Computed values

bixbyite O$_{3}$Sc$_{2}$, migration of the C interstitial, doubly negative by HSE06 (remark: this method missed its lab check) => 3D migration barrier 2.07 eV
monoclinic HfO$_{2}$, migration of the C interstitial, net charge +4 by RPA+ on HSE06's orbitals (remark: this method missed its lab check) => barrier height for migration in the [0 0 1] direction 0.70 eV
rocksalt ILi, $\mathrm{Vac_{I}}$ migration, singly positive by RPA+ on r2SCAN's orbitals => migration barrier for the shortest hop (4.26 Å) 0.69 eV
ZrSiO4, Ni migration by the interstitial mechanism, zircon-type, charge +2, unpaired electrons: 2 by CCSD(T) embedded in RPA+ (remark: this method missed its lab check) => barrier height for migration in the [0 0 1] direction 0.77 eV
zincblende InP, migration of the Na interstitial, singly positive by CCSD(T) embedded in RPA+ (remark: The region's orbitals weren't clearly set apart from the rest in both structures, so the two regions may not be alike) => 3D migration barrier 0.90 eV
Ca5Sn2As6 (Pbam), Ca migration by the vacancy mechanism, charge: 2, path: the easiest by r2SCAN+rVV10 on a learned potential's paths => migration energy barrier 0.45 eV
ordered ferroelectric HfO$_{4}$Zr (Pc, No. 7), migration of the Cu interstitial, doubly positive, unpaired electrons: 1 by HSE06 => ΔE$_{m}$ ([1 0 0] direction) 1.98 eV
anatase O$_{2}$Ti (I4$_{1}$/amd, No. 141), diffusion of Ti-site La via Ti vacancies, net charge -5 by r²SCAN => ΔE$_{m}$ ([1 0 0] direction) 2.20 eV, E$_{m}$ (3D, upper bound) 2.30 eV
ClDyMoO$_{4}$ (C2/m, No. 12), $\mathrm{Vac_{Cl}}$ migration, ion charge: -1, path: the easiest by HSE06 on a learned potential's paths => migration energy barrier 1.14 eV
zincblende AsGa (F$\bar{4}$3m, No. 216), diffusion of As-site S via As vacancies, doubly positive by HSE06 (remark: The guest and the vacancy have formal charges of one sign, so they may repel, and be kept together only by the definition) => 3D migration barrier 2.33 eV, highest transition state energy for dopant hopping 1.85 eV
Rh (Fm-3m), W migration by the vacancy mechanism, fcc, on Rh's site, paired with a vacancy of Rh by r²SCAN => 3D migration barrier 2.27 eV, highest transition state energy for dopant hopping 2.27 eV, activation energy for diffusion (E$_{a}$) 4.13 eV, E$_{f}$^vac 1.81 eV, binding energy of the solute-vacancy pair (positive when bound) -0.06 eV
wurtzite AlN (P6$_{3}$mc, No. 186), $\mathrm{Vac_{N}}$ migration, ion charge: -3, path: the easiest by r2SCAN on a learned potential's paths => migration energy barrier 3.04 eV
rutile O$_{2}$Sn (P4$_{2}$/mnm, No. 136), migration of the Zr interstitial, net charge +4 by r²SCAN => ΔE$_{m}$ ([0 0 1] direction) 1.29 eV, E$_{m}$ (3D, upper bound) 1.88 eV
zincblende BN, migration of the Ti interstitial, doubly positive by HSE06 (remark: this method missed its lab check) => 3D migration barrier 1.06 eV
Ba3Ge5 (Cmcm), Ge migration by the vacancy mechanism, path: the easiest by r2SCAN on a learned potential's paths => migration energy barrier 1.98 eV
hexagonal La$_{2}$O$_{3}$, migration of the Al interstitial, singly positive by r²SCAN (remark: The lowest form's or the saddle's largest moves, in the smaller cell and then in HSE06, add up to over 0.8 Å, so HSE06's value is less sure; this method missed its lab check) => activation energy for migration in the (0 0 1) plane 1.10 eV